DFT results

- amorphous InGaZnO4 (cooled at 3 K/ps), O atom (bonded to 2 In, 1 Ga and 1 Zn at 2.02 to 2.20 Å), defect-free, quenched sample 3: r²SCAN (remark: such values missed their lab check; a learned potential made the glass) nuclear quadrupole coupling constant C_Q of ¹⁷O 3.10 MHz, asymmetry ηQ of the quadrupole coupling tensor 0.62
- Bi atom adsorbed on the surface of a freestanding 1T-SnSe2 monolayer: HSE06 (remark: depends on the cell's size; the carrier is lower when delocalised; such values missed their lab check) acceptor ionization energy (-/0) 2.03 eV, (-/0) defect level below the bottom of the conduction band -0.51 eV, ε(0/-1) vs. vacuum -4.55 eV
- NiCl2 (bulk) in R-3m, etch reaction NiCl2(s) + 2 Hhfac(g) → Ni(hfac)2(g) + 2 HCl(g): rev-vdW-DF2//r2SCAN+rVV10 (remark: only r2SCAN+rVV10 has a lab check's verdict; a structure isn't fully relaxed; another spin state is close in energy) overall reaction energy per removed atom 0.96 eV
- the reaction Al(CH3CH(CH2)CH3)(hfac)* → Al(CH3CH(CH2)CH3)* + hfac* on Al-terminated θ-CuAl2(001), hfac: hexafluoroacetylacetonate: r2SCAN+rVV10//rev-vdW-DF2 (remark: the same calculation in rev-vdW-DF2 missed its lab check; the barrier may be too low, as DFT didn't follow the whole path) Ea from the adsorbed reactant 1.47 eV
- amorphous gallium zinc oxide with an atomic Ga:Zn ratio of 1:1, Ga atom (bonded to 4 O; 2.55 Å from the defect) at interstitial H (charge -1; as a hydroxyl; nearest metals Zn at 2.5 Å, Ga at 2.6 Å, Zn at 2.6 Å, Zn at 2.6 Å and Zn at 2.6 Å): LAK on r2SCAN geometries (remark: such values missed their lab check; a learned potential made the glass; it may ionize in a larger cell; metals trap two of the electrons, and in HSE06 such forms are almost never as stable as charge +1; includes a lasting rearrangement of the glass) C_Q (e²qQ/h) of ⁷¹Ga -15.5 MHz
- the gas-phase ion-pair formation e⁻ + SnMe3(dmp) → SnMe3⁻ + dmp⁺ (rearranged) + e⁻, dmp: 3-dimethylaminopropyl: PBE0-D3(BJ)//ωB97X-D3(BJ) (remark: not checked against measurements) thermochemical onset at 0 K 6.36 eV
- the aqueous equilibrium [Ru(H2O)6]³⁺ + C3H4N2 ⇌ [Ru(C3H4N2)(H2O)5]³⁺ + H2O, ligand, in any protonation state: imidazole: PBE0-D3(BJ)/SMD//B3LYP-D4 with no outer waters (remark: the same calculation in ωB97M-V/SMD missed its lab check; the method's mean absolute error on like measurements is 8.8 log units) log stability constant (log₁₀ K) at 25 °C 12.9
- a rearranged form of amorphous Si3N4 with NH2 and NH, after adsorbing 3.4 HF per nm², 1.16 nm² cell: r2SCAN+rVV10 (remark: a rebuilt layer, which a real surface needn't reach; one patch of a glass that a learned potential made) average Bader charge before modification on lifted surface N bonded to 1 added H -2.40 e, mean Bader charge after the modification, lifted surface N bonded to 1 H of the added atoms -2.04 e, mean bond length before surface treatment for the retained back bonds to silicon of a lifted surface nitrogen atom binding 1 added H 1.721 Å, average length of the intact N–Si back bonds after surface modification (lifted surface N bonded to 1 added H) 1.698 Å
- polar orthorhombic (Pca21) HfO2, (101) film at -1% biaxial strain, uniform polarization reversal with oxygen crossing the cation planes, through Pbcm: r2SCAN+rVV10 (remark: this method missed its lab check; real films switch at far lower fields) Ec,int from the path's maximum slope, forward direction 16.9 MV/cm, intrinsic coercive field for backward switching, from the steepest slope of the energy path 16.8 MV/cm
- L21 ScNi2Ga, r2SCAN structure: PBEsol + Boltzmann transport with a constant mean free path (remark: the same calculation in r2SCAN missed its lab check) initial slope dρ_H/dB of the ordinary Hall resistivity at 295 K (negative if electron-like) 1.08 ×10⁻¹⁰ m³/C
- SiC (polytype 4H, P63mc) with 7.6×10²⁰ cm⁻³ of N impurities at 1.56% occupancy of the Si sublattice, periodic array of neutral dopants, site beside 4 C (quasi-cubic), at the undoped r2SCAN lattice, site symmetry m, no spin-orbit coupling: r²SCAN (remark: not checked against measurements; another form is close in energy, and other methods may prefer it) calculated mean energy of the majority-spin N p level in the gap (above the valence band edge) 0.85 eV, calculated bottom of the majority-spin N p level in the gap (above the valence band edge) 0.72 eV, calculated top of the majority-spin N p level in the gap (above the valence band edge) 0.91 eV, occupation of the in-gap majority-spin N p state 100 %, share on N of the majority-spin N p level in the gap 35 %
- reaction Rh(acac)(CO)2(g) + 3 NH3(g) → Rh(s) + 3 HCN(g) + 4 CO(g) + 13/2 H2(g), acac: acetylacetonate: CCSD(T) with measured sublimation enthalpies heat of reaction at 298 K (ΔH) 7.53 eV
- F(ads) as an atomic adsorbate on Al-terminated RuAl(100): detailed balance with unit sticking on rev-vdW-DF2 (remark: this method missed its lab check on binding energies) lg(k_des/s⁻¹) at T = 200 °C -48.3, lg(k_des/s⁻¹) at T = 300 °C -37.4, lg(k_des/s⁻¹) at T = 400 °C -29.7
- single Ti-for-Al substitution in the surface plane of RhAl(110) with mixed Al/Rh termination: r2SCAN+rVV10 on rescaled rev-vdW-DF2 geometries (remark: the same calculation in rev-vdW-DF2 missed its lab check on pure metals) energy to replace one aluminum atom with titanium using the elemental solids as reservoirs 0.47 eV, impurity segregation energy, E(this site) − E(same site type 4.3 Å deep) 0.09 eV
- amorphous In-Ga-Zn oxide (In:Ga:Zn = 5:1:3), O atom (neighbours Zn at 1.91 Å (which has 4 O), Zn at 2.00 Å (4 O), Zn at 2.03 Å (5 O), In at 2.12 Å (5 O)), defect-free, quenched sample 1: r2SCAN ΔSCF (remark: not checked against measurements; a learned potential made the glass) XPS chemical shift ΔEb of the O 1s level relative to its mean in the defect-free film 0.14 eV
- interstitial fluorine just below the Al/Sc-terminated (111) surface of Al3Sc, the most weakly bound atom of an adsorbed layer of 4.6 F atoms/nm² (4 per cell), with the others left on the surface, most stable site 2.15 to 4.3 Å deep: r2SCAN+rVV10 on rescaled rev-vdW-DF2 geometries (remark: the same calculation in rev-vdW-DF2 missed its lab check on pure metals) E − E(F on surface) 2.46 eV
- adlayer of ZrCp on Si-terminated ZrSi2(021) (axes c < a < b), 0.92 nm² cell: rev-vdW-DF2 (remark: not checked against measurements) mean energy of formation per adsorbate from Zr(s), CH4(g) and H2(g) at 1.1 per nm² 2.74 eV, mean energy of formation per adsorbate from Zr(s), CH4(g) and H2(g) at 2.2 per nm² 2.95 eV, mean energy of formation per adsorbate from Zr(s), CH4(g) and H2(g) at 3.3 per nm² 3.22 eV, mean energy of formation per adsorbate from Zr(s), CH4(g) and H2(g) at 4.4 per nm² 3.61 eV
- vacancy-compensated Ca-doped HfO2 (monoclinic, P21/c) with 3.12% Ca on cation sites and 1.56% vacancies on O sites, clamped to the polar phase's (001) plane at +1% biaxial strain, in its own lowest orientation, one quasi-random Hf31CaO63 cell: r²SCAN (remark: not checked against measurements) total energy relative to the ferroelectric orthorhombic (Pca2_1) film -49.9 meV per formula unit
- atomic F adsorbed on Mo(110) precovered with 23.2 B per nm², 1.12 nm² cell: rev-vdW-DF2 (remark: this method missed its lab check on clean surfaces) adsorbate binding energy (negative = attractive) -5.07 eV, E_ads − E_ads(clean surface), positive if weaker 0.12 eV
- Mo adatom on Mo/Si-terminated A15 Mo3Si(100), ideal cut, lowest-energy termination: r²SCAN (remark: this method missed its lab check on pure metals' adatoms) fast-axis migration energy (faster of two orthogonal surface axes) 1.71 eV, activation energy of diffusion, formation plus migration (along the faster of two perpendicular surface axes, stoichiometric crystal at 300 °C) 3.06 eV, activation energy for migration along the slower of two orthogonal surface axes 1.81 eV, activation energy of diffusion, formation plus migration (along the slower of two perpendicular surface axes, stoichiometric crystal at 300 °C) 3.17 eV
- isolated neutral Fe–Nb diatomic system, lowest electronic state found, relative to the separate atoms: scalar-relativistic LDA (remark: not checked against measurements) interaction energy at a separation of 0.6 Å 955.6 eV, interaction energy at a separation of 0.7 Å 519.9 eV, interaction energy at a separation of 0.8 Å 283.6 eV, interaction energy at a separation of 0.9 Å 158.6 eV, interaction energy at a separation of 1 Å 89.65 eV, interaction energy at a separation of 1.1 Å 49.71 eV
- HfAl in No. 63, aluminum-on-hafnium-site plus hafnium monovacancy pair: RPBE + transition-state theory with r2SCAN vibrations (remark: the same calculation in r2SCAN missed its lab check on diffusion in compounds; its lowest form is Al vacancy plus 2 × Al on Hf's site; a lower path may exist) log₁₀ of the defect's own diffusivity parallel to b (cm²/s, not multiplied by defect concentration) at 300 °C -19.4
- amorphous In-Ga oxide (In:Ga = 1:1), O atom (bonded to 1 In and 2 Ga at 1.82 to 2.44 Å), defect-free, quenched sample 4: LAK on r2SCAN geometries (remark: such values missed their lab check; a learned potential made the glass) nuclear quadrupole coupling constant C_Q of ¹⁷O 4.79 MHz
- amorphous Ga2O3, O atom (bonded to 3 Ga; 3.66 Å from the defect) at interstitial H (charge -1; as H on metal; nearest metals Ga at 1.5 Å, Ga at 2.7 Å, Ga at 2.9 Å, Ga at 3.1 Å and Ga at 3.4 Å): r²SCAN (remark: such values missed their lab check; a learned potential made the glass; usually not the lowest form at this charge) nuclear quadrupole coupling constant C_Q of ¹⁷O 4.91 MHz, asymmetry ηQ of the quadrupole coupling tensor 0.55